DFT results

W₃ReS₄Se₄ (space group P3m1, trigonal), -2% (0001) biaxial strain / r²SCAN+D3(BJ) / calculated bandgap 0.00 eV